Calculated properties

| Crystal | Symmetry | Theory | Remark | Relative energy vs. the Cmme polymorph [meV/atom] |
|---|---|---|---|---|
| Fe2Ni | Fd-3m | EAM (force field) | - | 238.0 |
| InSn | #221 | revPBE | doubtful | 23.49 |
| WMo | Cmmm | PBEsol | doubtful: it includes the strain energy of another functional's geometry | -3.35 |
| CuLiO | #63 | PBE | - | -42.02 |